First-principles data

compound, symmetry, method, result
TlRuF5, C2/c, r2SCAN, energy separation to the next valence band of the same spin 0.00 eV
TiNi9Al2, P4/mmm, r2SCAN, "unscreened free-carrier plasma energy ħω_p 2.88 eV; minimum principal-axis bare plasma energy ħω_p,min 2.54 eV; lowest bulk plasmon energy 13.78 eV; plasmonic quality factor −ε_1/ε_2 at 633 nm 0.36; solar energy absorption of an opaque layer 35 %; T_lum (film thickness 10 nm) 16 %"
NdGa3(BO3)4, R32, r2SCAN, m*_DOS (electrons) 0.63 m_0; effective density of states in the conduction band at 300 K 1.2e+19 per cm³; splitting between the lowest and second-lowest conduction bands 0.56 eV; effective mass of holes 5.3 m_0; valence band DOS mass 7.0 m_0; VB effective density of states at 300 K 4.7e+20 per cm³
ScTiGe, P-62m, r2SCAN, Ti NQCC (absolute value) 9.94 MHz; highest ν_NQR(Ti) 2.13 MHz
Pr2Pd2Cd, P4/mbm, r2SCAN, Fermi-level DOS projected onto Pr 5d orbitals (per eV per Pr atom) 0.99; Fermi-level DOS projected onto Pd 4d orbitals (per eV per Pd atom) 0.11; Fermi-level DOS projected onto Cd 4d orbitals (per eV per Cd atom) 0.007
Ti2IrAl3, P63/mmc, r2SCAN, avg. Bader charge (Ti) 1.20 e; avg. Bader charge (Ir) -4.63 e
Rb2Ag2SeS, Amm2, r2SCAN+rVV10, convex hull distance ΔE_hull 45 meV atom⁻¹; E_coh per atom 3.04 eV/atom; crystal density 4.13 g/cm³
LiTiPdGa, F-43m, r2SCAN, electron effective mass m* 2.30 m_0
Sc5P4S, I4/m, r2SCAN, main component V_zz of the EFG tensor at P -0.39 ×10²¹ V/m²; electric field gradient asymmetry η at the phosphorus nucleus 0.21; main component V_zz of the EFG tensor at S -0.24 ×10²¹ V/m²; electric field gradient asymmetry η at the sulfur nucleus 0.00; S NQCC (absolute value) 0.400 MHz; highest ν_NQR(S) 0.200 MHz
In2AlCrSe6, C2/c, r2SCAN, indium 5s occupation number per atom 1.0; centroid of the occupied In 5s PDOS (E_VBM = 0) -6.31 eV; indium 5p occupation number per atom 1.5; aluminum 3p occupation number per atom 1.8; chromium 3d occupation number per atom 4.7; centroid of the occupied Cr 3d PDOS (E_VBM = 0) -2.28 eV
LaAgGa3, I-4m2, r2SCAN, imaginary part of the interband dielectric function at 0.5 eV 21; imaginary part of the interband dielectric function at 0.75 eV 32; imaginary part of the interband dielectric function at 1 eV 37; imaginary part of the interband dielectric function at 1.25 eV 32; imaginary part of the interband dielectric function at 1.5 eV 24; imaginary part of the interband dielectric function at 2 eV 25
Sr2SnBiN, P4/mmm, r2SCAN+rVV10, N(E_F) 0.24 per eV per atom